{"formula": "Y40O60 glass", "case": "F(i), avg. over sites", "xc": "HSE", "remark": "this method failed its lab check; a learned potential made the glass; the carrier often lies away from the defect", "transition level ε(0/1-) measured from the VBM [eV]": 1.02, "transition level ε(0/1-) measured down from the CBM [eV]": 4.17}
{"formula": "Ta28.57O71.43 glass", "case": "Cu(Ta), avg. over sites", "xc": "r²SCAN", "remark": "the same calculation in HSE06 failed its lab check; a learned potential made the glass", "transition level ε(0/1-) measured from the VBM [eV]": 1.22, "transition level ε(1-/2-) measured from the VBM [eV]": 0.85, "transition level ε(2-/3-) measured from the VBM [eV]": 1.35, "transition level ε(3-/4-) measured from the VBM [eV]": 3.12, "transition level ε(0/2-) measured from the VBM [eV]": 1.03, "transition level ε(1-/3-) measured from the VBM [eV]": 1.10}
{"formula": "Al40O60 glass", "case": "C(i), avg. over sites", "xc": "HSE", "remark": "this method failed its lab check; a learned potential made the glass", "transition level ε(2+/0) measured from the VBM [eV]": 3.33, "transition level ε(2+/0) measured down from the CBM [eV]": 2.13, "transition level ε(1-/3-) measured from the VBM [eV]": 4.40, "transition level ε(1-/3-) measured down from the CBM [eV]": 1.06, "transition level ε(0/3-) measured from the VBM [eV]": 4.25, "transition level ε(0/3-) measured down from the CBM [eV]": 1.21}
{"formula": "Si42.86N57.14 glass", "case": "Pt(Si), avg. over sites", "xc": "r²SCAN", "remark": "the same calculation in HSE06 failed its lab check in oxides; a learned potential made the glass", "transition level ε(1+/0) measured from the VBM [eV]": 0.04, "transition level ε(0/1-) measured from the VBM [eV]": 0.76, "transition level ε(1-/2-) measured from the VBM [eV]": 1.16, "transition level ε(2-/3-) measured from the VBM [eV]": 2.39, "transition level ε(1+/1-) measured from the VBM [eV]": 0.40}
{"formula": "a-O0.5714In0.1429Ga0.1429Zn0.1429", "case": "interstitial ruthenium (Ru(i)), site average", "xc": "HSE", "remark": "this method failed its lab check; a learned potential made the glass; often metastable", "transition level ε(2+/1+) measured from the VBM [eV]": 3.11, "transition level ε(2+/1+) measured down from the CBM [eV]": -0.35, "transition level ε(1+/0) measured from the VBM [eV]": 3.11, "transition level ε(1+/0) measured down from the CBM [eV]": -0.36, "transition level ε(2+/0) measured from the VBM [eV]": 3.11, "transition level ε(2+/0) measured down from the CBM [eV]": -0.35}
{"formula": "amorphous TiO2", "case": "Ru on Ti's site, mean over sites", "xc": "HSE", "remark": "this method failed its lab check; a learned potential made the glass", "transition level ε(2+/1+) measured from the VBM [eV]": 1.26, "transition level ε(2+/1+) measured down from the CBM [eV]": 2.98, "transition level ε(1+/0) measured from the VBM [eV]": 2.05, "transition level ε(1+/0) measured down from the CBM [eV]": 2.19, "transition level ε(0/1-) measured from the VBM [eV]": 2.75, "transition level ε(0/1-) measured down from the CBM [eV]": 1.49}
{"formula": "Hf12.5Al25O62.5 glass", "case": "N(i), avg. over sites", "xc": "r²SCAN", "remark": "the same calculation in HSE06 failed its lab check; a learned potential made the glass", "transition level ε(1+/0) measured from the VBM [eV]": 1.04, "transition level ε(0/1-) measured from the VBM [eV]": 1.58, "transition level ε(1-/2-) measured from the VBM [eV]": 2.55, "transition level ε(2-/3-) measured from the VBM [eV]": 2.09, "transition level ε(1+/1-) measured from the VBM [eV]": 1.31, "transition level ε(1-/3-) measured from the VBM [eV]": 2.32}
{"formula": "Al25Si12.5O62.5 glass", "case": "Zn(Al), avg. over sites", "xc": "HSE", "remark": "this method failed its lab check; a learned potential made the glass; HSE06 spreads holes too much in silica; the carrier often lies away from the defect", "transition level ε(0/1-) measured from the VBM [eV]": 1.03, "transition level ε(0/1-) measured down from the CBM [eV]": 4.70}